Calculated properties

When an added C atom (bonded to 1 C at 1.36 Å and 2 Si at 1.78 Å; 6.1 Å into the 4H-SiC from the interface at the C face (000-1) of 4H-SiC) at interstitial C (charge 0; spin moment 2 μB; 6.1 Å into the 4H-SiC from the interface at the C face (000-1) of 4H-SiC) in a stack of SiO2 on the polar faces of 4H-SiC is calculated with HSE06 (remark: one small model of the interface), the net charge on C from ground-state IAO population analysis is -0.64 e.